PBEsol predicts that tetragonal HfPd2Ni in No. 139 (remark: doubtful: differences from other cells or methods may come from unequal k-meshes, smearings or other settings) has a bulk modulus of 198 GPa. PBEsol predicts that hexagonal Li2TaNbO4 in No. 187 (1:1 superlattice) has a density of 7.755 g/cm³, a mean distance to the nearest neighbour of 2.110 Å, a lattice constant a of 2.889 Å, a lattice constant c of 10.42 Å, a mean distance from Nb to its 6 nearest neighbours of 2.125 Å and a mean distance from Ta to its 6 nearest neighbours of 2.133 Å. optB86b-vdW predicts that monoclinic Ba3CoO6 in No. 12 has a net magnetic moment of 0.3 μB per atom. HSE06 gives monoclinic KAgZn3O4 in No. 8 ((010) in-plane biaxial strain of +1.6%) a lattice constant a of 12.18 Å, a lattice constant b of 3.289 Å, a lattice constant c of 8.606 Å, a density of 5.371 g/cm³, a mean distance to the nearest neighbour of 2.066 Å and a shortest distance from Ag to its first shell of neighbours of 2.221 Å. PBEsol predicts that ZrNbCGe in P-3m1 has a formation energy of -0.8 eV per atom. r2SCAN predicts that orthorhombic TaWMo2N4 in No. 25 has a formation energy of -0.6 eV per atom. r2SCAN gives tetragonal Y3Ru2Ni in No. 123 (ε_biax = +2% in the (110) plane, all other strains zero) a density of states within about 0.2 eV of the Fermi level of 0.446 states/eV per atom, an energy relative to the unstrained cell of 11.24 meV/atom and a mean in-plane stress, positive in tension of 4.380 GPa. PBEsol+DMFT predicts that tetragonal Hf3ZrTi2N6 in No. 123 has a largest lasting moment of a d shell in the paramagnet of 0.135 μB, a largest instantaneous moment of a d shell of 1.450 μB and a mass enhancement of the quasiparticles of 1.147. Experiment gives unstrained GeO2 (rutile, P42/mnm) a highest zone-centre phonon of 870 cm⁻¹ (B2g Raman). PBEsol predicts that rutile GeO2 in No. 136 ((110) in-plane biaxial strain of -1.5%) (remark: without LO-TO splitting) has a highest zone-center phonon frequency of 852 cm⁻¹. r2SCAN predicts that CoMnO3 in R3 has a theoretical band gap of 0.9 eV. r2SCAN predicts that Ca2SnSe3 in P-3m1 has a theoretical band gap of 1.7 eV. PBEsol predicts that trigonal Cd3HgSe2Te2 in No. 156 has an elastic constant C44 of 11.61 GPa, a Poisson's ratio (Hill average) of 0.362, a longitudinal speed of sound in a polycrystal of 3.197 km/s, a transverse speed of sound in a polycrystal of 1.487 km/s and an elastic Debye temperature of 158.2 K. HISS predicts that tetragonal MgAgZn2 in No. 123 has a theoretical band gap of 0.0 eV. PBEsol gives AlB2N3 in P3m1 (at 2.5 GPa) a lowest optical phonon at the zone centre (negative if imaginary) of 234.5 cm⁻¹, a mean lattice thermal conductivity at 300 K of 137.2 W/(m K), a lattice thermal conductivity across the c axis at 300 K of 156.9 W/(m K) and a mean lattice thermal conductivity at 300 K with a single isotope of each element of 148.0 W/(m K). r2SCAN gives hexagonal Ba2Zn2GeSn in No. 187 a volume of 30 Å³ per atom. EAM (force field) predicts that orthorhombic Ti2PtPd in No. 65 has a volume of 16 Å³ per atom. PET-OMat-S+D3(BJ) (machine-learned potential) predicts that monoclinic TiS2Br2 in No. 12 has a shear modulus (Hill average) of 14.41 GPa, a Young's modulus (Hill average) of 36.02 GPa, a highest zone-centre vibration of the computed cell of 559.5 cm⁻¹ and a Poisson's ratio (Hill average) of 0.250. Stillinger-Weber (force field) predicts that orthorhombic Hg4S3Te in No. 38 has a volume of 27 Å³ per atom. PBEsol gives VTiCN in R3m (at 7.5 GPa) a density of states within about 0.2 eV of the Fermi level of 0.395 states/eV per atom and a mean Fermi velocity of 4.544 10⁵ m/s. r2SCAN-L predicts that trigonal BaPbBO3Br in No. 143 ((0001) in-plane biaxial strain of +1.2%) has a volume of 23 Å³ per atom. r2SCAN gives monoclinic ZnN6 in No. 5 (remark: doubtful) a mean electron effective mass of 1.44 electron masses. PBEsol+U predicts that trigonal MgCd5Se4Te2 in No. 156 has a volume of 30 Å³ per atom. mBJ gives trigonal K2CuIrH6 in No. 164 ((0001) in-plane biaxial strain of +1%) a theoretical band gap of 2.7 eV. PBEsol gives CaSr3S4 in P4/mmm an elastic constant C13 of 19.28 GPa, an elastic constant C33 of 126.5 GPa, an elastic constant C44 of 27.37 GPa, a Poisson's ratio (Hill average) of 0.232, a longitudinal speed of sound in a polycrystal of 5.427 km/s and a transverse speed of sound in a polycrystal of 3.207 km/s. PBE0 predicts that tetragonal Mg2SSe in No. 122 ((001) in-plane biaxial strain of -3%) has a theoretical band gap of 4.7 eV. r2SCAN predicts that orthorhombic La4CuAu2Ge in No. 25 has a bulk modulus of 61 GPa. r2SCAN gives orthorhombic ScGaAl2N4 in No. 25 a mean electron effective mass of 0.54 electron masses. HSE06 predicts that orthorhombic VMoN2 in No. 58 (remark: doubtful: it includes the strain energy of another functional's geometry) has a formation energy of -0.7 eV per atom. LDA predicts that YSc5N6 in P-3m1 has a density of states within about 0.4 eV of the Fermi level of 0.048 states/eV per atom. GFN1-xTB (tight binding) predicts that orthorhombic SiGe7 in No. 25 has a volume of 24 Å³ per atom. HSE06+D3 predicts that monoclinic ZnCdAt4 in No. 10 has a volume of 38 Å³ per atom. AM05 gives tetragonal TaPt2Ag in No. 139 a density of states within about 0.2 eV of the Fermi level of 0.481 states/eV per atom and a mean Fermi velocity of 3.046 10⁵ m/s.